Simulation summary

| Formula | Case | Theory | Remark | Position of the vertical +1 → 0 level above the top of the valence band of InP [eV] | Lattice relaxation energy following the vertical +1 → 0 transition [eV] | Total mass-weighted displacement, +1/0 [amu^½ Å] |
|---|---|---|---|---|---|---|
| P on In's site near the interface of Al2O3 on In-terminated InP(001) | 3.0 Å into the InP from interface 1, the upper cation-terminated (001) face of InP against Al2O3, at a site bonded to 4 P | HSE06 | one site in one model; a metastable level; includes a wider rearrangement of the stack; not converged with the cell's size; this method missed its lab check; includes rebonding | 1.24 | 1.07 | 27.0 |